Calculated properties

Compound	Space group	Method	Frohlich parameter (hole)	Fröhlich coupling constant αe
monoclinic InTaO4	-	r²SCAN	3.3	2.4
orthorhombic DyAlO3	-	r²SCAN	4.0	3.6
Cu6Zn3As4S12	R3	r²SCAN	0.37	0.36
HfZrO4	Cmmm	r²SCAN	3.3	2.6
BaSr2PbF8	I4/mmm, #139	r²SCAN	13	7.9
HgP2	R3m, #160	r²SCAN	0.15	0.094
Ag2ZnSnS4	I-4, #82	r²SCAN	0.71	0.36
BaSrZnP2	Cmc21	r²SCAN	0.85	0.80